Calculated properties

We ran binary-encounter-Bethe (BEB) theory on G0W0 levels//ωB97X-D3(BJ) on gaseous GaCpMe2 (name: (cyclopentadienyl)dimethylgallium) (remark: not checked against measurements) and found that its total EI cross section (70 eV) is 22.3 Å², its total EI cross section (100 eV) is 21.5 Å², its total EI cross section (200 eV) is 17.1 Å², its total EI cross section (500 eV) is 10.2 Å² and its total EI cross section (1000 eV) is 6.24 Å².